First-principles data

Compound & System & Theory & Remark & Nuclear quadrupole coupling constant C_Q of ⁶⁷Zn [MHz] \\
\hline
a-InGaZnO$_{4}$ (cooling rate 270 K/ps) & Zn atom (bonded to 5 O at 2.05 to 2.11 Å), quenched structure 7, no defects & r²SCAN with semicore states & such values missed their lab check; a learned potential made the glass & 15.0 \\